| compound | space group | method | result |
|---|---|---|---|
| Sr3Al2As4 | Pnnm | r²SCAN+rVV10 | elastic constant C11 49.5 GPa; elastic constant C12 36.0 GPa; elastic constant C13 30.1 GPa; elastic constant C22 103 GPa; elastic constant C23 33.8 GPa; elastic constant C33 109 GPa |
| Li3Mg2NbO6 | Fddd | HSE06 hybrid DFT | computed smallest valence-to-conduction band separation at the same k-point 5.26 eV; computed band gap with SOC 5.26 eV |